Calculated properties

MgTaIr2 (space group P4/mmm), neutral Mg-on-Ir antisite, 32-atom cell, from the pure elements | MACE-MPA-0 (machine-learned potential) | formation energy 1.5 eV
Zr2TiNb3N6 (space group P3m1), neutral N vacancy (site 1 of 6), 48-atom cell, from the pure elements | DFT-PBEsol | formation energy 3.2 eV